formula; symmetry; method; volume per atom [A^3/atom]
ZrRu6Si4; #187; PBEsol; 14.0